[GW (G0W0@PBE)] cubic thallium tantalum selenide (#217), in the unit cell of Tl3VSe4: calculated E_gap = 2.47 eV
[r2SCAN] hexagonal ordered LaRu3Si0.5Ge1.5 (#187), under biaxial strain of -3.6% in the (0001) plane: calculated E_gap = 0.00 eV